First-principles data

crystal  symmetry  case  theory  result
ScMgIn  F-43m  -  HSE06  calculated least direct gap 0.79 eV
N₂UZr  No. 141  -  r2SCAN  calculated band gap 0.00 eV
HMnO₅S  No. 15  -  PBE  volume 11.6 Å³/atom
lithium phosphate  No. 186  -  r2SCAN  net moment 0.00 μB/atom
ordered PdCd₀.₅Zn₀.₅  No. 139  no spin  r2SCAN  bulk modulus 141 GPa
MgNiO₂  No. 123  -  HSE06  energy of formation -2.16 eV/atom
rutile-type cobalt(II) fluoride  -  -  DFT (HSE06)  band gap of the HSE06 run from which G0W0 starts 5.02 eV
NaO3  Pmmn  -  r2SCAN+rVV10  largest atomic moment 0.30 μB; magnetisation 0.00 T; lead of parallel spins over the best other order -3 meV per magnetic atom